Computed values

Compound  Space group  System  Functional  Remark  Result
Sr-Ir-Cu compound Sr2IrCu  No. 160  -  r²SCAN  -  stiffness matrix element C13 8.69 GPa; stiffness matrix element C33 33.51 GPa; stiffness matrix element C44 4.14 GPa; Voigt-Reuss-Hill Poisson ratio ν_VRH 0.314
scandium hafnium titanium nitride (ScHfTi2N4)  No. 10  -  SevenNet-l3i5 (machine-learned potential)  -  bulk modulus 258 GPa
AgRhS2  R-3m  -  GGA-PBEsol  without LO-TO splitting  maximum zone-center phonon frequency (no LO-TO splitting) 404 cm⁻¹
TaSi2C3  No. 156  uniaxial strain ε = -1% along [0001]  HSEsol  -  lowest zone-center optical phonon frequency (negative if imaginary) 49.83 cm⁻¹
barium niobium copper arsenide (BaNbCuAs2)  No. 119  -  AM05  -  heat of formation -0.61 eV per atom
ZrPtCoAl  F-43m  -  vdW-DF2  not the ground state  net magnetization 0.41 μB per atom
Sr-Ba-In compound Sr2BaIn  No. 99  in the Sr2BaAl lattice  HSE  -  calculated Eg 0.00 eV
Lu2Ti2O7  C2/m  -  PBEsol+DMFT  -  maximum long-time d-shell magnetic moment in the paramagnetic phase 0.000 Bohr magnetons; largest equal-time local magnetic moment of any d shell 1.196 Bohr magnetons
Pd-Ni-Tl compound PdNi2Tl  No. 123  -  GGA-PBEsol  -  longitudinal sound speed in the polycrystalline material 4.314 km s⁻¹; polycrystalline shear wave velocity 2.037 km s⁻¹; Debye temperature (elastic) 282.6 K
rubidium scandium oxide (RbScO2)  No. 129  -  vdW-DF-cx  -  calculated min. direct gap 3.549 eV
cobalt iron oxide (CoFeO3)  No. 161  in the TiFeO3 lattice  GGA-PBEsol  -  net magnetization 0.00 μB per atom
Ta-Mo compound Ta4Mo  No. 166  uniaxial strain ε = +2.25% along [11-20]  HISS  -  mean atomic volume 17.6 Å3/atom